Calculated properties

## carborundum in R-3m, (11-20) slab, 4.6 Å thick
DFT-PBEsol results
work function φ: 4.40 eV
experiment: SiC (phase not stated): work function = 3.5 eV (effective Richardson value, thermionic emission)

## Nb$_2$Se$_3$ in P2$_1$/m, (010) slab, 3.4 Å thick
DFT-PBE results
work function φ: 4.64 eV

## PdHfSi in Pnma, (001) slab, 3.8 Å thick
DFT-PBE results
work function φ: 3.56 eV

## PtSc$_2$ in Pnma, (001) slab, 16.5 Å thick
DFT-PBE results
work function φ: 3.11 eV